With a collision-limit estimate on CCSD(T)//PBE0-D3(BJ), we obtain for the gas-phase reaction SeCl(OSiMe3) → SeCl + OSiMe3 (remark: not checked against measurements) a common logarithm of an upper bound on the high-pressure-limit rate constant in s⁻¹ at 200 °C of -12.7, a common logarithm of an upper bound on the high-pressure-limit rate constant in s⁻¹ at 300 °C of -7.3 and a common logarithm of an upper bound on the high-pressure-limit rate constant in s⁻¹ at 400 °C of -3.4. Calculations on a substrate-free HfO2 film with a thickness of 8 cation layers, cut parallel to the (011) plane of the polar Pca21 crystal (polarization along c, 1 F⁻ adsorbed on the positive surface and 1 H⁺ on the negative surface per 37 Å² cell) with r2SCAN+rVV10 (remark: not checked against measurements) yield a surface energy (mean of both faces, relative to the crystal and free HF at 0 K) of 1.35 J/m^2, an E − E_ref (ref.: bulk monoclinic P21/c with isolated HF at 0 K) of 435.9 meV per cation and a total energy of the corresponding bulk phase relative to the bulk m-phase (P21/c) of 44.8 meV per cation. With rev-vdW-DF2//r2SCAN+rVV10, we obtain for the etch step (*N)SiF3 + CHF3(g) → *N(CHF2) + SiF4(g) (CHF3 breaking the last Si-N back bond; once the site has reacted with 2 HF) on β-Si3N4(0001) at a coverage of 6.0 F nm⁻² plus 6.0 NH nm⁻² (1.50 nm² surface cell) (remark: not checked against measurements; a better way to the gas may need less) a desorption energy (E_des) of the gas-phase product of 0.23 eV. Calculations on the decomposition of NH3* to NH2* + H* on the (110) surface of molybdenum precovered with ethylbenzene at 1.1 molecules per square nanometer (1.75 nm² cell, PhEt: ethylbenzene) with rev-vdW-DF2 yield a TS N···H distance (bond cleavage) of 1.33 Å, a transition-state imaginary-mode wavenumber with immobile slab atoms, sign dropped of 1298 cm-1, a net QTAIM charge on the adsorbate in the transition state of -0.34 e and a zero-point energy correction to the forward activation energy of -0.18 eV.